First-principles data

According to r2SCAN+D3(BJ), TiSnS3Se (space group Pm) has a volume per atom of 22.1 Å³ per atom.